Compound & Case & Functional & Average Au–O(hydroxide) bond length [Å] & Average Au–OH₂ bond length [Å] & Mean count of donated hydrogen bonds to outer-sphere water & Average number of solute–outer water hydrogen bonds with the solute as acceptor \\
\hline
aqueous [Au(OH)3(H2O)] & square planar, singlet & B3LYP-D4/C-PCM with 12 explicit outer waters & 1.992 & 2.053 & 4.7 & 5.3 \\